First-principles data

RbBS3 (space group P21/c), As on S's site, site 4e at 0.43 0.68 0.67 / r²SCAN with HSE06 band edges / (0/+) level relative to the valence band maximum 0.82 eV / (0/+) level's depth below the conduction band minimum 2.65 eV / (−/0) level relative to the valence band maximum 1.38 eV / (−/0) level's depth below the conduction band minimum 2.09 eV